Simulation summary

With scalar-relativistic Hartree-Fock, we obtain for an isolated system of one neutral aluminum atom and one neutral krypton atom (lowest-energy electronic solution found, vs. two non-interacting atoms) (remark: not checked against measurements) an interaction energy (1.1 Å apart) of 70.97 eV, an interaction energy (1.2 Å apart) of 50.28 eV, an interaction energy (1.3 Å apart) of 35.40 eV, an interaction energy (1.4 Å apart) of 24.86 eV, an interaction energy (1.5 Å apart) of 17.51 eV and an interaction energy (1.6 Å apart) of 12.41 eV.
Calculations on an isolated pair of neutral Be and Ba atoms (lowest electronic state found, relative to the separate atoms) with scalar-relativistic CCSD(T) (remark: not checked against measurements) yield an interaction energy (1 Å apart) of 60.68 eV, an interaction energy (1.1 Å apart) of 42.41 eV, an interaction energy (1.2 Å apart) of 29.58 eV, an interaction energy (2.2 Å apart) of 1.767 eV, an interaction energy (2.4 Å apart) of 1.229 eV and an interaction energy (2.6 Å apart) of 0.787 eV.